The reaction Ge2H6 → GeH2(GeH3)* + H* on amorphous HfO2 with 6.7 OH/nm² (cell footprint 1.19 nm², gas pressure set to 10 Pa) was studied in transition-state theory on r2SCAN+rVV10 (remark: this method missed its lab check on sticking probabilities; one patch of a glass that a learned potential made; other bonds change too; the product can fall back, so it assumes a further step that takes 1 s; the product is barely a minimum; with estimated vibrations), where its log₁₀ of the net reaction rate per surface site (s⁻¹) at 150 °C, side reactions ignored equals -22.5, its log₁₀ of the net reaction rate per surface site (s⁻¹) at 250 °C, side reactions ignored equals -20.7, its log₁₀ of the net reaction rate per surface site (s⁻¹) at 350 °C, side reactions ignored equals -19.5 and its log₁₀ of the net reaction rate per surface site (s⁻¹) at 450 °C, side reactions ignored equals -18.6.
Within transition-state theory on optB88-vdW//r2SCAN+rVV10, the reaction Si-H* + Hf(MeCp)2Me(OMe) → Si-OMe* + HfH(MeCp)2Me (Hf(MeCp)2Me(OMe) = methoxo(methyl)bis(methylcyclopentadienyl)hafnium) on (101) surface of α-cristobalite SiO2 with 4.9 Si–H bonds per nm² (cell footprint 1.63 nm², gas pressure set to 10 Pa) (remark: not checked against measurements) is found to have a 250 °C desorption rate constant of the gaseous product, as log10(k/s⁻¹) of 12.4.
The reaction [C4H9S]* + MoO2(acac)2 → acac* + [C4H9S]MoO2(acac) (MoO2(acac)2 = bis(acetylacetonato)dioxomolybdenum) at a full inhibitor layer of butanethiol (bound by BuSH → C4H9S* + ½ H2; 6.1 per nm²) on bare W(110) surface (slab cell with a surface area of 1.48 nm²) was studied in rev-vdW-DF2//r2SCAN+rVV10 (remark: not checked against measurements; from a constrained structure, not a true saddle; its electronic state is in doubt), where its E_TS − E(separated reactants) equals 7.94 eV and its activation barrier from the adsorbed state equals 8.54 eV.
The reaction Ru(EtCp)2 → C14H17Ru* + H* (by C-H scission, on the surface's metal atoms; Ru(EtCp)2 = bis(ethylcyclopentadienyl)ruthenium) at a full inhibitor layer of octylphosphonic acid (bound by OctPO3H2 → PC8H18O3* + ½ H2; 5.0 per nm²) on clean TiN(100) (slab cell with a surface area of 1.78 nm²) was studied in rev-vdW-DF2//r2SCAN+rVV10 (remark: not checked against measurements; from a constrained structure, not a true saddle), where its E_TS − E(separated reactants) equals 3.21 eV and its shift of the transition-state energy by the inhibitor, inhibited less uninhibited surface, each at its best site equals 2.72 eV.
The reaction Rh(acac)3 → C15H20O6Rh* + H* (by C-H scission; Rh(acac)3 = tris(acetylacetonato)rhodium) at a full inhibitor layer of aniline (bound by aniline → C6H6N* + ½ H2; 1.9 per nm²), less one molecule per cell, on bare Ru(0001) surface (cell footprint 1.57 nm², gas pressure set to 10 Pa) was studied in transition-state theory on r2SCAN+rVV10 (remark: not checked against measurements; with estimated vibrations), where its Arrhenius E_a of the reaction from the adsorbed state at 250 °C equals 0.25 eV, its log10 of the forward prefactor in s⁻¹ at 250 °C, with the adsorbed state as the initial state equals 13.1, its log10 of the first-order rate constant for reaction of the adsorbed species, in s⁻¹, at 250 °C equals 10.6, its lg(k_rev/s⁻¹), T = 250 °C equals 7.0 and its log10 of the reactive sticking coefficient at 250 °C equals 0.0.
Within transition-state theory on optB88-vdW//r2SCAN+rVV10, the reaction C12H28NSi* + H2 → SiMe2(nOct)(NMe2) + H* at a full inhibitor layer of (dimethylamino)dimethyl(octyl)silane (bound by SiMe2(nOct)(NMe2) → SiC12H28N* + ½ H2; 1.3 per nm²) on bare Cu(111) surface (cell footprint 1.48 nm², gas pressure set to 10 Pa) (remark: r2SCAN+rVV10 missed its lab check on layers' densities and losses) is found to have an Arrhenius activation energy for desorption of the gaseous product at 250 °C of 1.74 eV and a 250 °C desorption rate constant of the gaseous product, as log10(k/s⁻¹) of 3.4.
The reaction Mo(cht)(CO)2* + H2 → MoH(CO)2(cht·H)* (and then MoC9H10O2 leaves to the gas) on AlN(0001), with NH2 on three in four of the top Al atoms and NH3 on the rest, carrying the product of Mo(cht)(CO)3 → Mo(cht)(CO)2* + CO (cell footprint 1.00 nm², gas pressure set to 10 Pa) was studied in transition-state theory on HSE06-D3(BJ)//r2SCAN+rVV10 (remark: not checked against measurements; the polar slab has an unscreened field), where its log10 of the first-order rate constant for reaction of the adsorbed species, in s⁻¹, at 250 °C equals -4.1.